Computed values

atomic C adsorbed on Mo(110) precovered with 2.3 acac per nm² (1.75 nm² cell, acac: acetylacetonate) was studied in rev-vdW-DF2 (remark: this method missed its lab check on clean surfaces; the layer has a lower arrangement that the search missed; the clean surface's cell may differ in width), where its change in adsorption energy relative to the clean surface (positive = weaker binding) equals -0.15 eV.